Computed values

With r2SCAN on r2SCAN+rVV10 geometries, we obtain for a surface Ir atom (bonded to 9 Ir, and to Cl of the adsorbate; 0.1 Å above the adsorbate-free surface's top heavy atom) beside intact adsorbed MoO2Cl2 on adsorbate-free Ir(111) (coverage 0.98 per nm²) (remark: partly dissociated, with a bond stretched by over 18%; at best metastable, as a reacted form is lower) a Bader effective charge of iridium in the ground state of 0.11 e and a Bader charge of Ir with the core hole (hole charge included) of -0.06 e.